First-principles data

Calculations on a hydrogen-on-carbon substitution (HC) in β-CSi (charge +3, no free-carrier scattering, 1e20 defects/cm³) with r2SCAN + T-matrix and Boltzmann transport (remark: this method missed its lab check on dopants that give free carriers; rough, as an atom is too loosely held to be harmonic) yield a lattice thermal conductivity at 300 K with defect scattering from the mass difference only of 480 W m⁻¹ K⁻¹.